Compound	Symmetry	System	Method	Remark	Result
Au1 Lu1 Pt3 Zr1	Cm, No. 8	-	GGA-PBE	-	density of states within about 0.4 eV of the Fermi energy 0.470 states/eV per atom
ordered Sn₀.₁Ge₀.₆Si₀.₃	R3m, No. 160	substitutional Bi on the Ge site (site 3 of 6), on 1 of 18 sublattice sites	GGA-PBE	doubtful: it relaxed to a cell whose proportions differ from the given one's by over 8%	density of states within about 0.4 eV of the Fermi energy 0.164 states/eV per atom
SnGe	F-43m	Al substituting for Sn, 25% Al	PBE+D3(BJ)	-	density of states within about 0.4 eV of the Fermi energy 0.308 states/eV per atom
A15 V₃Co	-	neutral Co vacancy defect, 32-atom host supercell	DFT-LDA	-	density of states within about 0.4 eV of the Fermi energy 1.099 states/eV per atom
In2 Ni1	I4/mcm, No. 140	substitutional Co on the Ni site, on 1 of 8 sublattice sites	GGA-PBEsol	-	density of states within about 0.4 eV of the Fermi energy 0.522 states/eV per atom
C54 TiSi2	Fddd	V substituting for Ti, 12.5% V	revTPSS	-	density of states within about 0.4 eV of the Fermi energy 0.330 states/eV per atom
W2TaMo	Ama2	-	GGA-PBEsol	-	density of states within about 0.4 eV of the Fermi energy 0.691 states/eV per atom; alloy formation enthalpy from the Ama2 parent compounds WMo and WTa 12.06 meV atom⁻¹
Ba1 Sn5	P6/mmm, No. 191	-	AM05	-	density of states within about 0.4 eV of the Fermi energy 0.488 states/eV per atom